Calculated properties

iPrOH adsorbed on bare rutile SnO2(110), coverage 0.78 per nm², intact
functional: r²SCAN+rVV10
d_min(O_ads-Sn_surf): 2.15 Å
H-bond distance (shortest), adsorbate O-H donor, H···O acceptor: 1.47 Å
maximum adsorption-induced O–H bond length change: 0.099 Å
maximum adsorption-induced C–O bond length change: 0.036 Å